With PBEsol + Kubo-Greenwood, we obtain for random substitution of titanium by aluminum in titanium monoaluminide (TiAl) (#123) (2.9 defects per 100 lattice sites, i.e. 6% of the Ti sublattice, static lattice, directionally averaged) (remark: not checked against measurements) a residual resistivity of 41.8 μΩ cm and a residual resistivity per defect concentration of 14 μΩ cm per % of sites.
Calculations on randomly placed Ti vacancies in TiSi2 (Fddd) (2.9 per 100 lattice sites, or 9% of the Ti sites, atoms at rest, averaged over directions) with LDA + Kubo-Greenwood on PBEsol geometries (remark: not checked against measurements) yield a residual resistivity of 78.0 μΩ cm and a residual resistivity per defect concentration of 27 μΩ cm per % of sites.
With PBEsol + Kubo-Greenwood, we obtain for random substitution of tantalum by titanium in tantalum heminitride (Ta2N) (#164) (12.1 defects per 100 lattice sites, i.e. 18% of the Ta sublattice, static lattice, directionally averaged) (remark: not checked against measurements; the extrapolation to zero broadening is over 20% unsure) a residual resistivity of 9.2 μΩ cm and a residual resistivity per defect concentration of 0.76 μΩ cm per % of sites.
With LDA + Kubo-Greenwood on PBEsol geometries, we obtain for O atoms dispersed at random in the lattice interstices of moly disilicide (MoSi2) (#139) (c = 12.2/100 per lattice site, no phonons, direction-averaged) (remark: not checked against measurements; the true value may be far higher, owing to localization; it may even be an insulator; the host has few or slow carriers, so it may be off severalfold; a cell changed shape, which a film might not allow; not fully relaxed) a residual resistivity of 873 μΩ cm and a residual resistivity per defect concentration of 72 μΩ cm per % of sites.
With PBEsol + Kubo-Greenwood, we obtain for random substitution of niobium by aluminum in niobium trialuminide (Al3Nb) (#139) (D0_22 phase, defects on 48% of Nb sites, or 12.0 per 100 total sites, no lattice vibrations, isotropic average) (remark: not checked against measurements; unreliable and perhaps mostly an artifact, as the method gives even the perfect crystal a sizable resistivity; the host has few or slow carriers, so it may be off severalfold; a cell changed shape, which a film might not allow) a residual resistivity of 116 μΩ cm and a residual resistivity per defect concentration of 9.7 μΩ cm per % of sites.
With PBEsol + Kubo-Greenwood, we obtain for random substitution of molybdenum by phosphorus in molybdenum (Mo) (#229) (c = 3.0/100 per lattice site, no phonons, direction-averaged) (remark: not checked against measurements) a residual resistivity of 22.8 μΩ cm and a residual resistivity per defect concentration of 7.6 μΩ cm per % of sites.
With PBEsol + Kubo-Greenwood, we obtain for randomly distributed Si vacancies in nickel monosilicide (NiSi) (#62) (12.0 defects per 100 lattice sites, i.e. 24% of the Si sublattice, static lattice, directionally averaged) (remark: not checked against measurements; the lattice partly rebuilt itself on relaxing; a cell changed shape, which a film might not allow) a residual resistivity of 151 μΩ cm and a residual resistivity per defect concentration of 13 μΩ cm per % of sites.
With PBEsol + Kubo-Greenwood, we obtain for random substitution of nitrogen by hydrogen in dimolybdenum nitride (Mo2N) (#141) (3.1 defects per 100 lattice sites, i.e. 9% of the N sublattice, static lattice, directionally averaged) (remark: not checked against measurements; may be somewhat high, as the method gives the perfect crystal a resistivity too; the perfect host distorts too; even the perfect host changes shape in PBEsol, so it may not keep this structure) a residual resistivity of 46.2 μΩ cm and a residual resistivity per defect concentration of 15 μΩ cm per % of sites.
With r2SCAN + Kubo-Greenwood on PBEsol geometries, we obtain for H atoms dispersed at random in the lattice interstices of cobalt metal (Co) (#194) (12.0 per 100 host sites, ferromagnetic initial configuration, static lattice, directionally averaged, two-current model) (remark: not checked against measurements; the extrapolation to zero broadening is over 20% unsure; spin mixing could raise it; functionals differ widely on it; this functional tends to overestimate metals' moments) a residual resistivity of 14.5 μΩ cm and a residual resistivity per defect concentration of 1.2 μΩ cm per % of sites.
With r2SCAN + Kubo-Greenwood on PBEsol geometries, we obtain for randomly placed Zr vacancies in Al3Zr (I4/mmm) (D023 structure, 12.0 per 100 lattice sites, or 48% of the Zr sites, atoms at rest, averaged over directions) (remark: not checked against measurements; a cell changed shape, which a film might not allow) a residual resistivity of 146 μΩ cm and a residual resistivity per defect concentration of 12 μΩ cm per % of sites.
Calculations on amorphous Ir80O20 (melt-quenched, atoms at rest) with r2SCAN + Kubo-Greenwood on PBEsol geometries (remark: this method missed its lab check on glasses; its elements have begun to separate, so it may depend on the cell's size; a learned potential made the glass) yield a residual resistivity of 122 μΩ cm.
With PBEsol + Kubo-Greenwood, we obtain for randomly distributed Mo vacancies in pentamolybdenum trisilicide (Mo5Si3) (#140) (6.2 defects per 100 lattice sites, i.e. 10% of the Mo sublattice, static lattice, directionally averaged) (remark: not checked against measurements) a residual resistivity of 143 μΩ cm and a residual resistivity per defect concentration of 23 μΩ cm per % of sites.
Calculations on random substitution of aluminum by sulfur in ruthenium monoaluminide (RuAl) (#221) (11.8 defects per 100 lattice sites, i.e. 24% of the Al sublattice, static lattice, directionally averaged) with r2SCAN + Kubo-Greenwood on PBEsol geometries (remark: not checked against measurements) yield a residual resistivity of 49.9 μΩ cm and a residual resistivity per defect concentration of 4.2 μΩ cm per % of sites.
With PBEsol + Kubo-Greenwood, we obtain for randomly distributed Cu vacancies in CuAl (#12) (12.0 defects per 100 lattice sites, i.e. 24% of the Cu sublattice, static lattice, directionally averaged) (remark: not checked against measurements) a residual resistivity of 24.8 μΩ cm and a residual resistivity per defect concentration of 2.1 μΩ cm per % of sites.
Calculations on C atoms dispersed at random in the lattice interstices of elemental tantalum (Ta) (#229) (c = 12.0/100 per lattice site, no phonons, direction-averaged) with PBEsol + Kubo-Greenwood (remark: not checked against measurements) yield a residual resistivity of 61.5 μΩ cm and a residual resistivity per defect concentration of 5.1 μΩ cm per % of sites.
With PBEsol + Kubo-Greenwood, we obtain for randomly placed interstitial B atoms in Ir (Fm-3m) (2.9 per 100 lattice sites, atoms at rest, averaged over directions) (remark: not checked against measurements; spin-orbit coupling, which is left out, would probably raise it) a residual resistivity of 5.4 μΩ cm and a residual resistivity per defect concentration of 1.9 μΩ cm per % of sites.
With r2SCAN + Kubo-Greenwood on PBEsol geometries, we obtain for randomly distributed Si vacancies in calcium disilicide (CaSi2) (#166) (6.1 defects per 100 lattice sites, i.e. 9% of the Si sublattice, static lattice, directionally averaged) (remark: not checked against measurements; over 15% unsure, as the sampled cells differ; the true value may be far higher, owing to localization; functionals differ widely on it) a residual resistivity of 458 μΩ cm and a residual resistivity per defect concentration of 76 μΩ cm per % of sites.
Calculations on random substitution of aluminum by hafnium in HfAl (#63) (6.2 defects per 100 lattice sites, i.e. 12% of the Al sublattice, static lattice, directionally averaged) with r2SCAN + Kubo-Greenwood on PBEsol geometries (remark: not checked against measurements) yield a residual resistivity of 118 μΩ cm and a residual resistivity per defect concentration of 19 μΩ cm per % of sites.
Calculations on randomly distributed Pd vacancies in dipalladium silicide (Pd2Si) (#189) (12.2 defects per 100 lattice sites, i.e. 18% of the Pd sublattice, static lattice, directionally averaged) with r2SCAN + Kubo-Greenwood on PBEsol geometries (remark: not checked against measurements; part may come from the host's own distortion; a cell changed shape, which a film might not allow) yield a residual resistivity of 57.2 μΩ cm and a residual resistivity per defect concentration of 4.7 μΩ cm per % of sites.
Calculations on H atoms dispersed at random in the lattice interstices of scandium trialuminide (Al3Sc) (#221) (12.0 per 100 host lattice sites, initially placed at the site picked by a machine-learned interatomic potential, static ions, orientationally averaged) with r2SCAN + Kubo-Greenwood on PBEsol geometries (remark: not checked against measurements; the interstitials may not be on their most stable site; another site could change it twofold or more) yield a residual resistivity of 38.9 μΩ cm and a residual resistivity per defect concentration of 3.2 μΩ cm per % of sites.
With r2SCAN + Kubo-Greenwood on PBEsol geometries, we obtain for random substitution of copper by ruthenium in copper (Cu) (#225) (c = 2.9/100 per lattice site, no phonons, direction-averaged) (remark: not checked against measurements; over 15% unsure, as the sampled cells differ) a residual resistivity of 23.2 μΩ cm and a residual resistivity per defect concentration of 8.0 μΩ cm per % of sites.
Calculations on random substitution of silicon by niobium in niobium disilicide (NbSi2) (#180) (3.2 defects per 100 lattice sites, i.e. 5% of the Si sublattice, static lattice, directionally averaged) with PBEsol + Kubo-Greenwood (remark: not checked against measurements) yield a residual resistivity of 127 μΩ cm and a residual resistivity per defect concentration of 40 μΩ cm per % of sites.
With LDA + Kubo-Greenwood on PBEsol geometries, we obtain for W80P20 (amorphous) (liquid-quenched, without atomic vibrations) (remark: the same calculation in r2SCAN missed its lab check on glasses; a learned potential made the glass) a residual resistivity of 141 μΩ cm.
With r2SCAN + Kubo-Greenwood on PBEsol geometries, we obtain for disorder due to antisite defects in Al3Li (#221) (degree of long-range order η = 0.74, 1 for perfect order, 0 for a random alloy, no lattice vibrations, isotropic average) (remark: not checked against measurements) a residual resistivity of 19.1 μΩ cm.